thin-film AlN(0001) capacitor (wurtzite phase, LaO-terminated LaNiO3(001) electrodes, short-circuited), 8 cation planes thick, cubic perovskite LaNiO3 strained to fit the film, abrupt single-domain model, at the interface that the polarization points away from by r²SCAN+rVV10 (remark: not checked against measurements; an electrode reconstructed) → d_int (last cation plane of the film to first plane of the electrode) 2.88 Å, buckling of the first electrode layer 0.15 Å, Bader charge per unit area of the electrode half nearer the interface 3.16 e/nm², mean N Bader charge (outermost N sites of the film) -2.25 e, Δz_max of the film's N beyond its outermost cations 0.58 Å
a shorted capacitor of tetragonal (P4mm) BaTiO3 (001) between Ru-ended RuAl(001) electrodes, 17 cation planes thick, ending in BaO, CsCl-type RuAl strained to fit the film, abrupt single-domain model, at the interface that the polarization points away from by r²SCAN+rVV10 (remark: not checked against measurements; the electrode is strained by up to 5.9%) → d_int (last cation plane of the film to first plane of the electrode) 2.54 Å, buckling of the first electrode layer 0.36 Å, Bader charge per unit area of the electrode half nearer the interface 0.71 e/nm², mean O Bader charge (outermost O sites of the film) -1.24 e, Δz_max of the film's O beyond its outermost cations 0.31 Å
SrRuO3/t-KNbO3 (P4mm)/SrRuO3 (001) junction with SrO-terminated electrodes at zero bias (short circuit), 17 cation planes thick, ending in NbO2, cubic perovskite SrRuO3 strained to fit the film, abrupt single-domain model, at the interface that the polarization points toward by r²SCAN+rVV10 (remark: not checked against measurements) → d_int (last cation plane of the film to first plane of the electrode) 2.04 Å, buckling of the first electrode layer 0.23 Å, Bader charge per unit area of the electrode half nearer the interface -0.18 e/nm², mean O Bader charge (outermost O sites of the film) -1.28 e, Δz_max of the film's O beyond its outermost cations 0.01 Å
short-circuited ZrN(111)/Al0.67Sc0.33N(0001)/ZrN(111) capacitor with a wurtzite film and N-terminated electrodes, 8 cation layers thick, ordered alloy with zigzag minority-cation chains, rock-salt ZrN strained to match the film, abrupt single-domain model, interface with the polarization pointing away from it by r²SCAN+rVV10 (remark: not checked against measurements; an electrode reconstructed) → d_int (last cation plane of the film to first plane of the electrode) 3.35 Å, buckling of the first electrode layer 0.33 Å, Bader charge per unit area of the electrode half nearer the interface 3.45 e/nm², mean N Bader charge (outermost N sites of the film) -2.11 e, Δz_max of the film's N beyond its outermost cations 0.68 Å